DFT results

We ran PBEsol on strontium lead telluride (SrPb<sub>5</sub>Te<sub>6</sub>) (space group C2/m, No. 12) (-1.5% (001) biaxial strain) (remark: doubtful) and found that its hole effective mass (harmonic mean over directions) is 0.188 mₑ. We ran r2SCAN on tungsten silicide (W<sub>3</sub>Si<sub>2</sub>) (space group P4/mbm, No. 127) (+1% (001) biaxial strain) and found that its strain component in the direction normal to (001) is -1.174 %. When HfZr3O8 (space group R-3m) is calculated with MACE-MPA-0 (machine-learned potential), the mean atomic volume is 11.3 Å^3/atom. We ran HSE12s on Ba<sub>3</sub>Mg<sub>6</sub>Pt<sub>3</sub>Ag<sub>2</sub>Au (space group Fmm2, No. 42) (+1.5% (010) biaxial strain) and found that its calculated electronic band gap is 0.00 eV. We ran r2SCAN on HfZrTi2Cr2Ru2 (space group P-4m2) (remark: doubtful) and found that its C<sub>13</sub> is 96.83 GPa, its C<sub>33</sub> is 264.0 GPa, its C<sub>44</sub> is 70.34 GPa, its largest on-site spin moment is 2.616 μB, its ν (Hill average) is 0.288 and its longitudinal acoustic velocity (polycrystalline average) is 5.386 km s⁻¹. We ran TASK on rubidium gold rhodium fluoride (Rb<sub>2</sub>AuRhF<sub>6</sub>) (space group Fm-3m, No. 225) and found that its effective mass of electrons is 0.65 mₑ. When cesium potassium lead arsenide (CsKPb<sub>2</sub>As<sub>2</sub>) (space group P3m1, No. 156) is calculated with LDA (remark: doubtful: it includes the strain energy of another functional's geometry), the ΔH<sub>f</sub> is -0.35 eV atom⁻¹. When magnesium copper fluoride (MgCu<sub>2</sub>F<sub>12</sub>) (space group P-4m2, No. 115) (P = 1 GPa) is calculated with r2SCAN+D3(BJ), the mean atomic volume is 12.3 Å^3/atom.